DFT results

PBE+D3(BJ) gives NbSeTe in P-3m1 a DOS near E$_F$ (about ±0.2 eV) of 0.995 states/eV per atom, an elastic modulus C$_{11}$ of 121.9 GPa, an elastic modulus C$_{12}$ of 34.42 GPa, an elastic modulus C$_{13}$ of 18.29 GPa, an elastic modulus C$_{33}$ of 60.90 GPa and an elastic modulus C$_{44}$ of -6.47 GPa.
GGA-PBE predicts that CaHfRu$_4$Ge$_4$ (calcium hafnium ruthenium germanide) in C2/m, monoclinic (+3.6% shear strain between [001] and [010]) has a DOS near E$_F$ (about ±0.2 eV) of 0.543 states/eV per atom, a strain-induced change in total energy of 5.433 meV per atom and a shear stress component of 2.749 GPa.
LDA predicts that CrVO$_3$ (chromium vanadium oxide) in R3c, rhombohedral (+1.5% shear strain between [1-100] and [11-20]) has a DOS near E$_F$ (about ±0.2 eV) of 0.507 states/eV per atom, a spin polarisation in the vicinity of the Fermi level of -99.99 % and a largest local spin magnetic moment μ$_{spin}$ of 2.250 μ_B.
BLYP gives intermetallic La$_3$Sc in Imm2, orthorhombic (-2.4% uniaxial strain along [010]) (remark: doubtful: the average over energy may be far from the value at the Fermi level itself, and can even change the other way) a DOS near E$_F$ (about ±0.2 eV) of 1.891 states/eV per atom.
vdW-DF-C09 gives Mo2Fe in Fmmm (+1% uniaxial strain along [001]) a DOS near E$_F$ (about ±0.2 eV) of 0.693 states/eV per atom, a ⟨v$_F$⟩ of 5.257 10⁵ m/s, a spin polarisation in the vicinity of the Fermi level of 5.76 % and a largest local spin magnetic moment μ$_{spin}$ of 2.229 μ_B.
vdW-DF predicts that Hf$_3$TiN$_4$ (hafnium titanium nitride) in Pmm2, orthorhombic (remark: doubtful) has a DOS near E$_F$ (about ±0.2 eV) of 0.287 states/eV per atom.
LDA predicts that TaWCN in Pmm2, orthorhombic has a DOS near E$_F$ (about ±0.2 eV) of 0.087 states/eV per atom.
GGA-PBEsol predicts that HgGaTe$_2$ (mercury gallium telluride) in R$\bar{3}$m, rhombohedral (remark: doubtful) has a DOS near E$_F$ (about ±0.2 eV) of 0.234 states/eV per atom.